Task: estimate the r2SCAN+rVV10 result for C14H8Cl2N4 (P21/c, no. 14).
Answer: nearest neighbours (C–H) 1.08 Å, nearest neighbours (N–N) 1.31 Å, nearest neighbours (C–N) 1.34 Å, nearest neighbours (C–C) 1.38 Å and nearest neighbours (C–Cl) 1.74 Å

Task: estimate the r2SCAN meta-GGA result for Ca1 Ni2 P4 (Fddd, no. 70).
Answer: nearest neighbours (Ni–P) 2.19 Å and nearest neighbours (Ca–P) 3.06 Å

Task: estimate the r2SCAN meta-GGA result for Ta2V3Cr (R-3m).
Answer: nearest neighbours (V–Cr) 2.48 Å and nearest neighbours (Ta–V) 2.89 Å

Q: What does r2SCAN+U give for I1 Na3 Ni3 O8 (R-3m, no. 166)?
A: The nearest neighbours (I–O) is 1.89 Å, the nearest neighbours (Ni–O) is 2.04 Å and the nearest neighbours (Na–O) is 2.34 Å.

Task: estimate the r2SCAN meta-GGA result for B7 Ho1 Mo3 (Pnma, no. 62).
Answer: nearest neighbours (B–B) 1.75 Å, nearest neighbours (Mo–B) 2.23 Å and nearest neighbours (Ho–B) 2.67 Å

Q: What does r2SCAN+U+rVV10 give for Br5 I1 Rb2 V1 (Imm2, no. 44)?
A: The nearest neighbours (V–Br) is 2.47 Å, the nearest neighbours (V–I) is 2.75 Å, the nearest neighbours (Rb–I) is 3.67 Å and the nearest neighbours (Rb–Br) is 3.68 Å.

Task: estimate the r2SCAN meta-GGA result for Co1 Mg2 Pt9 (P4/mmm, no. 123).
Answer: nearest neighbours (Co–Pt) 2.73 Å, nearest neighbours (Pt–Pt) 2.73 Å and nearest neighbours (Mg–Pt) 2.76 Å

Task: estimate the r2SCAN+rVV10 result for In1 La2 Te1 (Pmmm, no. 47).
Answer: nearest neighbours (La–In) 3.26 Å and nearest neighbours (La–Te) 3.26 Å

Q: What does r2SCAN meta-GGA give for Ba2 Ga3 In1 (Fmmm, no. 69)?
A: The nearest neighbours (Ga–Ga) is 2.53 Å, the nearest neighbours (In–Ga) is 2.71 Å, the nearest neighbours (Ba–Ga) is 3.62 Å and the nearest neighbours (Ba–In) is 3.68 Å.

Task: estimate the r2SCAN+U+rVV10 result for Cs3 I8 Tl3 V1 (R-3m, no. 166).
Answer: nearest neighbours (V–I) 2.93 Å, nearest neighbours (Tl–I) 3.49 Å and nearest neighbours (Cs–I) 3.72 Å

Q: What does r2SCAN+rVV10 give for C2H6ONCl (P21/m, no. 11)?
A: The nearest neighbours (H–N) is 1.02 Å, the nearest neighbours (H–O) is 1.02 Å, the nearest neighbours (C–H) is 1.09 Å, the nearest neighbours (C–N) is 1.30 Å and the nearest neighbours (H–Cl) is 1.88 Å.

Q: What does r2SCAN meta-GGA give for La5Tc2O12 (C2/m)?
A: The nearest neighbours (Tc–O) is 1.95 Å and the nearest neighbours (La–O) is 2.41 Å.

Q: What does r2SCAN meta-GGA give for K3 O8 Os1 Tl3 (C2/m, no. 12)?
A: The nearest neighbours (Os–O) is 1.88 Å, the nearest neighbours (Tl–O) is 2.11 Å and the nearest neighbours (K–O) is 2.64 Å.

Task: estimate the r2SCAN meta-GGA result for Ca4 O19 P6 (P-1, no. 2).
Answer: nearest neighbours (P–O) 1.47 Å and nearest neighbours (Ca–O) 2.21 Å

Q: What does r2SCAN+rVV10 give for H4 K1 N2 Rb1 (Pm, no. 6)?
A: The nearest neighbours (N–H) is 1.02 Å, the nearest neighbours (K–N) is 2.86 Å and the nearest neighbours (Rb–N) is 2.87 Å.

Task: estimate the r2SCAN meta-GGA result for Ca2 Ge4 Ir1 Rh1 (Amm2, no. 38).
Answer: nearest neighbours (Rh–Ge) 2.53 Å, nearest neighbours (Ir–Ge) 2.55 Å, nearest neighbours (Ca–Ir) 2.96 Å and nearest neighbours (Ca–Rh) 2.96 Å